First-principles data

Calculations on a Zn atom (bonded to 5 O; 3.94 Å from the defect) at an O vacancy holding one H (charge -1; as H on metal; the missing O was bonded to 2 In and 1 Ga; nearest metals In at 1.4 Å, In at 2.1 Å, Ga at 2.7 Å, Ga at 3.2 Å and Zn at 3.2 Å) in a-InGaZnO₄ at a low density of 5.53 g/cm³ with LAK on r2SCAN geometries (remark: such values missed their lab check; a learned potential made the glass; it may ionize in a larger cell; metals trap two of the electrons, and in HSE06 such forms are almost never as stable as charge +1) yield a ⁶⁷Zn quadrupole coupling C_Q (eQV_zz/h) of 13.5 MHz.